Benchmark for LiTlO2 (I41/amd)

### Lattice constant a
| source | value | notes |
|---|---|---|
| r2SCAN meta-GGA | 4.574 Å | calculated |
| experiment | 4.547 Å | β, tetragonal α-LiFeO2 type, X-ray diffraction |

### Lattice constant c
| source | value | notes |
|---|---|---|
| r2SCAN meta-GGA | 9.115 Å | calculated |
| experiment | 9.255 Å | β, tetragonal α-LiFeO2 type, X-ray diffraction |